DFT results

compound & space group & functional & formation energy [eV per atom] \\
\hline
LuSeF & P4/nmm, No. 129 & PBEsol & -2.8 \\
Sr$_{2}$GeO$_{4}$ & I4/mmm, No. 139 & PBEsol & -2.5 \\
PdRh2Zn & I-4m2 & SCAN+rVV10 & -0.2 \\
CsKZnSiTe$_{4}$ & I222, No. 23 & N12 & -0.5 \\